Calculated properties

the ion-pair process e⁻ + Mo(C₆H₆)(CO) → [Mo(C₆H₆)]⁻ + [CO]⁺ + e⁻ (gas phase) was studied in PBE0-D3(BJ)//ωB97X-D3(BJ) (remark: not checked against measurements), where its thermochemical reaction threshold ΔE(0 K) equals 15.64 eV. One impact of a neutral 25 eV F atom on pristine Mo(110) (normal incidence, impact parameters 0.87 Å to top-layer Mo and 0.84 Å to Mo at depth 2.1 Å, slab at 0 K, depth measured from the topmost host atom, positive inward) was studied in r2SCAN molecular dynamics (remark: one trajectory, not a mean), where its instantaneous projectile kinetic energy (t = 0.5 fs) equals 27.46 eV, its instantaneous projectile kinetic energy (t = 4.3 fs) equals 28.84 eV, its instantaneous projectile kinetic energy (t = 7.9 fs) equals 29.32 eV, its instantaneous projectile kinetic energy (t = 11.8 fs) equals 18.56 eV, its instantaneous projectile kinetic energy (t = 13.2 fs) equals 13.06 eV and its instantaneous projectile kinetic energy (t = 17 fs) equals 17.74 eV. Within rev-vdW-DF2, W-substituted CoAl(110) (one Al replaced in the terminating Al/Co plane) (remark: this method missed its lab check on pure metals) is found to have an energy to replace one aluminum atom with tungsten using the elemental solids as reservoirs of 1.58 eV and a ΔE_seg (this site minus the equivalent site at 4.1 Å depth) of 0.07 eV. Within RPBE//r2SCAN+rVV10, the etch step *Hf + *OH + HF(g) → *Hf-F + H2O(g) (HF turning OH into H2O; once the site has reacted with 1 HF) on bare monoclinic HfO2(001) (1.06 nm² cell) (remark: not checked against measurements; the surface is metastable, as it has a lower form) is found to have an initial-state adsorption energy E_ads (negative values indicate binding) of -0.21 eV, a ΔE_r from isolated reactants to desorbed products of 0.80 eV, a ΔE (separated reactants → separated products, best site) of -0.24 eV and an E(adsorbed products) − E(separated reactants) of -0.25 eV. Within ωB97M-V//ωB97X-D3(BJ), the abstraction reaction MoO₂Br₂ + CH₃ → MoO₂Br + CH₃Br in the gas phase (remark: this method missed its lab check on transition metals' reaction enthalpies) is found to have an enthalpy change of the reaction at 298 K of 40.0 kJ mol⁻¹, a ΔG of reaction at 100 °C and 1 bar of 31.1 kJ mol⁻¹, a ΔG of reaction at 200 °C and 1 bar of 29.1 kJ mol⁻¹, a ΔG of reaction at 300 °C and 1 bar of 27.4 kJ mol⁻¹ and a ΔG of reaction at 400 °C and 1 bar of 25.8 kJ mol⁻¹. Within r2SCAN, [001](110) slip in cubic IrAl (Pm-3m) (ε_⊥ = −3% (tension positive), energies as enthalpies at the resulting constant normal stress) is found to have a modulus of the Burgers vector for this slip of 2.994 Å. Within rev-vdW-DF2, the elementary step SiCl₃CH₃* + * → CH₃* + SiCl₃* on Ni(111) (remark: not checked against measurements) is found to have a reaction energy for separately adsorbed reactants and products of -0.67 eV. gaseous SeOF3 (name: trifluorooxoselenium) was studied in ωB97X-D3(BJ), where its Se–O interatomic distance equals 1.576 Å, its smallest selenium–fluorine internuclear separation (central atom to ligand) equals 1.699 Å, its longest Se–F distance from the central atom to a ligand equals 1.785 Å, its smallest angle between two Se–F bonds at the same Se atom equals 89 degrees, its largest F–Se–F bond angle equals 146 degrees and its smallest angle subtended at selenium by its fluorine and oxygen neighbours equals 106 degrees. Within r2SCAN with HSE06 band edges, Ir on Si's site in beta-Si3N4 (P63/m) (remark: spin-orbit coupling matters here, and is left out; less sure for a partly filled d or f shell; the host's gap may be too narrow) is found to have a transition level ε(0/1+) measured from the VBM of 1.80 eV, a transition level ε(0/1+) measured down from the CBM of 3.97 eV, a transition level ε(1-/0) measured from the VBM of 2.92 eV and a transition level ε(1-/0) measured down from the CBM of 2.85 eV. the gas-phase electron-impact dissociative ionization e + CFCl → CCl⁺ + F + 2e was studied in PBE0-D3(BJ)//ωB97X-D3(BJ), where its thermochemical reaction threshold ΔE(0 K) equals 13.97 eV. Within PBEsol on r2SCAN geometries, the embedded four-layer slab with hexagonal stacking on (111) in cubic AlSb (F-43m) (for the pair of bounding faces) (remark: not checked against measurements) is found to have a fault energy per unit area of 47.5 mJ/m². A Br atom (in Br2HHfS; bonded to Hf; one of 2 alike) of the adsorbed product of the step O-HfBr3* + H2S → O-HfBr2(SH)* + HBr (earlier: HfBr4 binds at O-H and loses Br as HBr) on SiO₂(101) (α-cristobalite, single SiOH: 4.9 nm⁻²) (areal coverage of 0.61 per square nanometer) was studied in r2SCAN ΔSCF on r2SCAN+rVV10 geometries (remark: its lab check passed, but had no case like this; the product may have lower forms), where its BE(Br 3d5/2) relative to E_vac of the surface prior to adsorption (single-line experimental calibration) equals 74.82 eV. An F atom (bonded to C) of intact adsorbed CF2 on bare Ru(0001) (coverage 0.99 per nm²) was studied in r2SCAN+rVV10, where its bond distance R(F–C) equals 1.34 Å and its vertical distance above the highest heavy atom of the adsorbate-free surface equals 2.7 Å. gaseous MgH(NMe2) (name: (dimethylamido)hydridomagnesium) was studied in ωB97M-V without VV10//ωB97X-D3(BJ) (remark: not checked against measurements), where its isotropic static electronic polarizability equals 9.76 Å³. An O atom (bonded to 4 In; 3.28 Å from the defect) at an O vacancy holding two H (charge +2; as one H on metal and a hydroxyl; the missing O was bonded to 4 In; nearest metals In at 2.0 Å, In at 2.3 Å, In at 2.4 Å, In at 3.0 Å and In at 3.7 Å) in In₂O₃ in the amorphous state was studied in HSE06 on r2SCAN geometries (remark: such values missed their lab check; a learned potential made the glass), where its ¹⁷O quadrupolar coupling constant C_Q equals 3.72 MHz. The initial uptake of (2,4-dimethylpentadienyl)(ethylcyclopentadienyl)ruthenium after the inhibitor (dimethylamino)trimethylsilane (100 Pa; a layer with a one-molecule gap in each cell wherever it stays, which leaves SiOCH with none) on Cu(111) (bare) versus SiOCH, represented by methylated amorphous SiO₂ with 2.8 Si–CH₃ and 1.4 OH per nm² (precursor partial pressure 10 Pa) was studied in transition-state theory on rev-vdW-DF2//r2SCAN+rVV10 (no better than guessing on published processes) (remark: this method missed its lab check on sticking probabilities; first steps on ideal surfaces, not a film's selectivity; one patch of a glass that a learned potential made; the slab may have a lower form; this approach missed its lab check on selectivity; uptake on Cu(111) may be too high; uptake on SiOCH may be too low), where its log10 of the uptake rate ratio of Cu(111) to SiOCH at 250 °C equals 3.9 and its log10 of the uptake rate ratio of Cu(111) to SiOCH at 350 °C equals 3.1.